{"formula": "Cs2SnP2", "sg": "Ibam", "xc": "HSEsol", "calculated E_g^dir [eV]": 2.39, "calculated fundamental gap including spin–orbit effects [eV]": 2.07, "density ρ [g cm⁻³]": 4.10, "E_hull (compound itself excluded from the hull) [meV per atom]": -1}
{"formula": "Ca2Pd3O8", "sg": "C2/m", "xc": "HSE06 hybrid DFT", "calculated E_g^dir [eV]": 2.99, "calculated fundamental gap including spin–orbit effects [eV]": 2.85}